DFT results

FrSb2 (C2/m, #12) | r²SCAN+rVV10 | electron density of states mass: 0.30 m_e | effective density of conduction states at 300 K: 4.2e+18 per cm³ | distance to the next conduction band: 0.45 eV | hole mass: 0.90 m_e | hole density of states mass: 2.3 m_e | effective density of valence states at 300 K: 8.6e+19 per cm³
Pm3Sm5N8 (R-3m, #166) | r²SCAN | electron density of states mass: 0.42 m_e | effective density of conduction states at 300 K: 6.8e+18 per cm³ | distance to the next conduction band: 0.00 eV | hole mass: 0.44 m_e | hole density of states mass: 1.2 m_e | effective density of valence states at 300 K: 3.3e+19 per cm³
K6Be8O11 (P-1) | r²SCAN | electron density of states mass: 0.56 m_e | effective density of conduction states at 300 K: 1.1e+19 per cm³ | distance to the next conduction band: 1.51 eV | hole mass: 14 m_e | hole density of states mass: 12 m_e | effective density of valence states at 300 K: 1.1e+21 per cm³
CsIrS2 (R-3m, #166) | r²SCAN | electron density of states mass: 1.6 m_e | effective density of conduction states at 300 K: 4.9e+19 per cm³ | distance to the next conduction band: 0.88 eV | hole mass: 0.99 m_e | hole density of states mass: 4.3 m_e | effective density of valence states at 300 K: 2.3e+20 per cm³
SmN (Fm-3m, #225) | r²SCAN | electron density of states mass: 0.44 m_e | effective density of conduction states at 300 K: 7.3e+18 per cm³ | hole mass: 0.44 m_e | hole density of states mass: 1.2 m_e | effective density of valence states at 300 K: 3.3e+19 per cm³ | distance to the next valence band: 0.00 eV
C18H12F3NO3 (P-1) | r²SCAN+rVV10 | electron density of states mass: 15 m_e | effective density of conduction states at 300 K: 1.4e+21 per cm³ | distance to the next conduction band: 0.04 eV | hole mass: 24 m_e | hole density of states mass: 13 m_e | effective density of valence states at 300 K: 1.2e+21 per cm³
C14H32CaN10O16 (P-1, #2) | r²SCAN+rVV10 | electron density of states mass: 9.5 m_e | effective density of conduction states at 300 K: 7.3e+20 per cm³ | distance to the next conduction band: 0.14 eV | hole density of states mass: 19 m_e | effective density of valence states at 300 K: 2.1e+21 per cm³ | distance to the next valence band: 0.01 eV
AgHg2AlSe4 (I-42m, #121) | r²SCAN+rVV10 | electron density of states mass: 0.064 m_e | effective density of conduction states at 300 K: 4.1e+17 per cm³ | distance to the next conduction band: 2.81 eV | hole mass: 1.1 m_e | hole density of states mass: 3.8 m_e | effective density of valence states at 300 K: 1.8e+20 per cm³
CdHF (Fmmm, #69) | r²SCAN+rVV10 | electron density of states mass: 0.26 m_e | effective density of conduction states at 300 K: 3.4e+18 per cm³ | distance to the next conduction band: 4.75 eV | hole mass: 0.28 m_e | hole density of states mass: 0.46 m_e | effective density of valence states at 300 K: 7.7e+18 per cm³
FrK2Ag3P2 (R-3m, #166) | r²SCAN+rVV10 | electron density of states mass: 0.28 m_e | effective density of conduction states at 300 K: 3.6e+18 per cm³ | distance to the next conduction band: 0.75 eV | hole mass: 0.58 m_e | hole density of states mass: 1.1 m_e | effective density of valence states at 300 K: 3e+19 per cm³
Mo2O4(P2O7) (Pnma) | r²SCAN | electron density of states mass: 8.2 m_e | effective density of conduction states at 300 K: 5.9e+20 per cm³ | distance to the next conduction band: 0.00 eV | hole mass: 5.8 m_e | hole density of states mass: 7.6 m_e | effective density of valence states at 300 K: 5.3e+20 per cm³
K3PrDy2Te6 (C2/m, #12) | r²SCAN+rVV10 | electron density of states mass: 1.3 m_e | effective density of conduction states at 300 K: 3.9e+19 per cm³ | distance to the next conduction band: 0.23 eV | hole mass: 0.53 m_e | hole density of states mass: 0.98 m_e | effective density of valence states at 300 K: 2.4e+19 per cm³